Calculated properties

According to r²SCAN-D4/SMD//B3LYP-D4 with no outer waters, the aqueous conversion of [CrO3(H3PO4)] (tetrahedral, singlet, ligand bound by 1 phosphoryl O, protonated at phosphoryl O ×3) to [CrO2(H2PO4)(OH)] (tetrahedral, singlet, ligand bound by 1 phosphoryl O, protonated at phosphoryl O ×2) (balanced by liquid water; ligand, in any protonation state: phosphate) (remark: not checked against measurements) has a standard Gibbs energy change (ΔG°, 25 °C) of 4.0 kJ/mol.
According to LC-ωPBE-D3(BJ)/SMD//B3LYP-D4 with no outer waters, the aqueous conversion of [Zn(CH2N5)(OH)(H2O)3] (distorted trigonal bipyramidal, singlet, ligand bound by 1 ring N) to [Zn(CH3N5)(OH)2(H2O)] (tetrahedral, singlet, ligand bound by 1 ring N, protonated at ring N) (balanced by liquid water; ligand, in any protonation state: 5-aminotetrazolate) (remark: not checked against measurements) has a standard Gibbs energy change (ΔG°, 25 °C) of -0.9 kJ/mol.
According to PBE0-D3(BJ)/SMD//B3LYP-D4 with no outer waters, the aqueous conversion of [Te(HO2)(OH)3] (seesaw, singlet, ligand bound by 1 O, protonated at O) to [TeO(HO2)(OH)] (trigonal pyramidal, singlet, ligand bound by 1 O, protonated at O) (balanced by liquid water; ligand, in any protonation state: peroxide) (remark: not checked against measurements) has a standard Gibbs energy change (ΔG°, 25 °C) of 2.8 kJ/mol.
According to ωB97M-V/SMD//B3LYP-D4 with 12 explicit outer waters and a learned potential's vibrations, the aqueous conversion of [Ni(NH2OH)(OH)(H2O)4]⁺ (octahedral, triplet, ligand bound by 1 amine N, protonated at O on N) to [Ni(NH2OH)(OH)(H2O)4]⁺ (octahedral, triplet, ligand bound by 1 O on N, protonated at amine N) (ligand, in any protonation state: hydroxylamine) (remark: not checked against measurements; unsure by about 10 kJ/mol) has a standard Gibbs energy change (ΔG°, 25 °C) of 7.0 kJ/mol.
According to ωB97M-V/SMD//B3LYP-D4 with no outer waters, the aqueous conversion of [Cr(C2HO4)(H2O)4]²⁺ (octahedral, quartet, ligand bound by 2 carboxyl O, protonated at carboxyl O) to [Cr(C2HO4)(H2O)5]²⁺ (octahedral, quartet, ligand bound by 1 carboxyl O, protonated at carboxyl O) (balanced by liquid water; ligand, in any protonation state: oxalate) (remark: not checked against measurements) has a standard Gibbs energy change (ΔG°, 25 °C) of -1.0 kJ/mol.
At the LC-ωPBE-D3(BJ)/SMD//B3LYP-D4 with no outer waters level, the aqueous conversion of [Pt(SO4)2(H2O)2]²⁻ (square planar, singlet, ligand bound by 2 sulfuryl O) to [Pt(SO4)2(H2O)]²⁻ (square planar, singlet, ligand bound by 3 sulfuryl O) (balanced by liquid water; ligand, in any protonation state: sulfate) (remark: not checked against measurements) shows a standard Gibbs energy change (ΔG°, 25 °C) of 7.5 kJ/mol.